Computed values

r²SCAN+U gives sarcopside-type Ni3(PO4)2 a bulk over shear modulus of 1.79, a longitudinal sound speed of 6.72 km/s, a transverse sound speed of 3.80 km/s, a mean sound speed of 4.23 km/s, a Debye temperature of 572 K and a minimum lattice thermal conductivity of 1.6 W/(m K).

r2SCAN gives intermetallic Y3Co3Al in Cmcm (remark: metallic, and in good metals electrons carry most of the heat) a bulk over shear modulus of 2.67, a longitudinal sound speed of 4.60 km/s, a transverse sound speed of 2.30 km/s, a mean sound speed of 2.58 km/s, a Debye temperature of 285 K and a minimum lattice thermal conductivity of 0.71 W/(m K).